{"formula": "1L SnS₂ contacted by TiN (110)", "xc": "r2SCAN+rVV10 with HSE06 band edges", "remark": "the sheet didn't stay whole; this method failed a lab check: a barrier's change between two contacts, against spectra", "n-type Schottky barrier height [eV]": 0.407, "p-type Schottky barrier height [eV]": 2.06}
{"formula": "Ti₂AlN (0001)/ZnRh₂O₄ (111) interface", "xc": "r2SCAN+rVV10 with HSE06 band edges", "remark": "this method failed a lab check: a barrier's change between two metals on one substrate", "n-type Schottky barrier height [eV]": 0.789, "p-type Schottky barrier height [eV]": 2.14}
{"formula": "YPd₃ (100)/CaHI (001) interface", "xc": "r2SCAN+rVV10 with HSE06 band edges", "remark": "this method failed a lab check: a barrier's change between two metals on one substrate", "n-type Schottky barrier height [eV]": 1.25, "p-type Schottky barrier height [eV]": 2.66}
{"formula": "Mg (0001)/CaPtO₃ (010) interface, fit 2", "xc": "r2SCAN+rVV10 with HSE06 band edges", "remark": "this method failed a lab check: a barrier's change between two metals on one substrate", "n-type Schottky barrier height [eV]": 0.590, "p-type Schottky barrier height [eV]": 2.52}
{"formula": "monolayer Sb2Te3 on Al(111)", "xc": "r2SCAN+rVV10 with HSE06 band edges", "remark": "this method failed a lab check: a barrier's change between two contacts, against spectra", "n-type Schottky barrier height [eV]": -0.287, "p-type Schottky barrier height [eV]": 1.02}
{"formula": "Fm-3m Cu(110) on P-3m1 SrZn2P2(0001)", "xc": "r2SCAN+rVV10 with HSE06 band edges", "remark": "this method failed a lab check: a barrier's change between two metals on one substrate", "n-type Schottky barrier height [eV]": 0.649, "p-type Schottky barrier height [eV]": 0.796}
{"formula": "Y₂C (0001)/monoclinic ZrO₂ (110) interface", "xc": "r2SCAN+rVV10 with HSE06 band edges", "remark": "this method failed a lab check: a barrier's change between two metals on one substrate", "n-type Schottky barrier height [eV]": 0.572, "p-type Schottky barrier height [eV]": 4.63}
{"formula": "Na (100)/AgInO₂ (011̄2) interface", "xc": "r2SCAN+rVV10 with HSE06 band edges", "remark": "this method failed a lab check: a barrier's change between two metals on one substrate", "n-type Schottky barrier height [eV]": -0.236, "p-type Schottky barrier height [eV]": 1.85}
{"formula": "MnGa (110)/CaO (100) interface", "xc": "r2SCAN+rVV10 with HSE06 band edges", "remark": "this method failed a lab check: a barrier's change between two metals on one substrate", "n-type Schottky barrier height [eV]": 3.08, "p-type Schottky barrier height [eV]": 2.23}
{"formula": "Mo₃Ge (110)/ScAlO₃ (100) interface", "xc": "r2SCAN+rVV10 with HSE06 band edges", "remark": "this method failed a lab check: a barrier's change between two metals on one substrate", "n-type Schottky barrier height [eV]": 2.32, "p-type Schottky barrier height [eV]": 4.21}
{"formula": "monolayer GaSe on Os(10-10)", "xc": "r2SCAN+rVV10 with HSE06 band edges", "remark": "this method failed a lab check: a barrier's change between two contacts, against spectra", "n-type Schottky barrier height [eV]": 0.962, "p-type Schottky barrier height [eV]": 2.03}
{"formula": "HfN (100)/YVO₄ (110) interface", "xc": "r2SCAN+rVV10 with HSE06 band edges", "remark": "this method failed a lab check: a barrier's change between two metals on one substrate", "n-type Schottky barrier height [eV]": 0.346, "p-type Schottky barrier height [eV]": 4.11}
{"formula": "TiN (100)/LiNbO₃ (112̄0) interface", "xc": "r2SCAN+rVV10 with HSE06 band edges", "remark": "this method failed a lab check: a barrier's change between two metals on one substrate", "n-type Schottky barrier height [eV]": 0.779, "p-type Schottky barrier height [eV]": 4.26}
{"formula": "Gd/ZnS (110)", "xc": "r2SCAN with HSE06 band edges", "remark": "this method failed a lab check: a barrier's change between two contacts on one III–V crystal; this method failed a lab check: a barrier's change between two nitrides or other such compounds on Si or Ge; 4f levels left out", "n-type Schottky barrier height [eV]": 0.652, "p-type Schottky barrier height [eV]": 2.71}
{"formula": "TiRe (110)/BaPdS₂ (110) interface", "xc": "r2SCAN+rVV10 with HSE06 band edges", "remark": "this method failed a lab check: a barrier's change between two metals on one substrate", "n-type Schottky barrier height [eV]": 0.0888, "p-type Schottky barrier height [eV]": 1.11}
{"formula": "P4/mmm MnPt(001) on Fd-3m ZnGa2O4(100)", "xc": "r2SCAN+rVV10 with HSE06 band edges", "remark": "this method failed a lab check: a barrier's change between two metals on one substrate", "n-type Schottky barrier height [eV]": 1.02, "p-type Schottky barrier height [eV]": 3.40}